Simulation summary

LaYS4 (space group P21), (100) surface, against: TiO2 by band alignment (HSE06, as a correction to r2SCAN+rVV10) → HSE06 conduction band offset at the most stable surface relative to rutile TiO₂ 0.04 eV, energy barrier for hole transfer from rutile-phase TiO₂ calculated with HSE06 -2.38 eV, min(CBO, VBO) with respect to rutile TiO₂ (HSE06) -2.38 eV
As₇Cd₄GeSbSi₃(110) surface (space group P1, No. 1), against: TiO2 by band alignment (HSE06, as a correction to r2SCAN+rVV10) → HSE06 conduction band offset at the most stable surface relative to rutile TiO₂ 0.80 eV, energy barrier for hole transfer from rutile-phase TiO₂ calculated with HSE06 -3.13 eV, min(CBO, VBO) with respect to rutile TiO₂ (HSE06) -3.13 eV
I₉Rb₃Rh₂(101̄0) surface (space group P6₃/mmc, No. 194), against: TiO2 by band alignment (HSE06, as a correction to r2SCAN+rVV10) (remark: about 0.3 eV less on a face of like energy) → HSE06 conduction band offset at the most stable surface relative to rutile TiO₂ 0.87 eV